crystal, case, method, remark, C_Q(¹⁷O) [MHz], EFG tensor asymmetry
amorphous InGaZnO4 (cooled at 270 K/ps), "O atom (bonded to 2 Ga and 2 Zn; 3.09 Å from the defect) at an O vacancy holding one H (charge +1; as H on metal; the missing O was bonded to 2 In, 1 Ga and 1 Zn; nearest metals In at 2.0 Å, Zn at 2.2 Å, In at 2.8 Å, Ga at 3.3 Å and Ga at 3.5 Å)", r²SCAN, such values missed their lab check; a learned potential made the glass; includes a lasting rearrangement of the glass, 3.31, 0.47